Computed values

Task: estimate the r²SCAN result for rocksalt hafnium nitride (Fm-3m) (remark: not checked against measurements).
Answer: specific Sharvin conductance, (001) plane 1.07 ×10¹⁵ S/m², specific Sharvin conductance, (110) plane 1.16 ×10¹⁵ S/m², specific Sharvin conductance, (111) plane 1.19 ×10¹⁵ S/m² and ⟨G/A⟩ in the ballistic limit, averaged over all plane normals 1.14 ×10¹⁵ S/m²